{"formula": "Y3RhGa3Si2", "sg": "No. 189", "case": "(10-10) face, t_film = 5.9 Å", "xc": "GGA-PBEsol", "calculated bandgap [eV]": 0.00}
{"formula": "K2TlCl3", "sg": "No. 71", "xc": "HSE06", "cell volume per atom [Å³ per atom]": 32.8}